{"formula": "barium hexafluorophosphate", "sg": "P1, no. 1", "xc": "r2SCAN+rVV10", "V_zz(Ba) [×10²¹ V/m²]": -3.40, "quadrupole asymmetry parameter for barium": 0.50, "Ba quadrupolar coupling constant C_Q (absolute value) [MHz]": 19.4, "highest pure quadrupole resonance frequency of barium [MHz]": 10.1}
{"formula": "CrFe3Pd12", "sg": "P4/mmm, no. 123", "xc": "DFT (r2SCAN)", "Cr magnetic moment [Bohr magnetons]": -3.46}
{"formula": "AgAl4Au5", "sg": "Immm, no. 71", "xc": "DFT (r2SCAN)", "CIELAB lightness L*": 86, "a*": 0.00, "CIE b*": 1, "CIELAB chroma": 1}
{"formula": "InMg2Sn3", "sg": "P4/mmm, no. 123", "xc": "DFT (r2SCAN)", "CIELAB lightness L*": 94, "a*": -1, "CIE b*": 2, "CIELAB chroma": 2}
{"formula": "Ni6Ga2B", "sg": "Fm-3m", "xc": "DFT (r2SCAN)", "remark": "metallic, and in good metals electrons carry most of the heat", "K/G": 3.48, "v_l [km/s]": 5.69, "S-wave velocity V_S [km/s]": 2.59, "mean acoustic wave velocity [km/s]": 2.92, "T_D [K]": 394, "minimum lattice thermal conductivity [W/m-K]": 1.2}
{"formula": "CuHf4Rh3", "sg": "I4/mmm, no. 139", "xc": "DFT (r2SCAN)", "bandgap calculated with spin–orbit coupling (SOC) [eV]": 0.00}
{"formula": "B2MgRu5Zr2", "sg": "P4/mbm, no. 127", "xc": "DFT (r2SCAN)", "heat of formation [eV per atom]": -0.52}
{"formula": "BNNb2", "sg": "Cmcm, no. 63", "xc": "DFT (r2SCAN)", "n(Nb 4d) per atom summed over filled states": 3.8, "occupied Nb 4d band centre relative to E_F [eV]": -3.47, "n(B 2p) per atom summed over filled states": 2.4, "occupied B 2p band centre relative to E_F [eV]": -4.44, "n(N 2p) per atom summed over filled states": 4.1, "occupied N 2p band centre relative to E_F [eV]": -5.65}